Computed values

At the rev-vdW-DF2 level, HgCN$_2$ [P2$_1$/c, No. 14] (external pressure of 8 GPa) shows a directional harmonic mean hole mass ⟨1/m$_h$*⟩⁻¹ of 1.349 m_e.

According to HSE06, monoclinic VCdZnN$_3$ [#8] (on the lattice of ZnCdTaN3) has a photon energy at which the absorption coefficient reaches 10 μm⁻¹ of 2.888 eV, a R at 589 nm of 24.94 %, a refractive index n (λ = 589 nm) of 2.995, a k (589 nm) of 0.000, a refractive index n (λ = 193 nm) of 2.019 and a k (193 nm) of 1.779.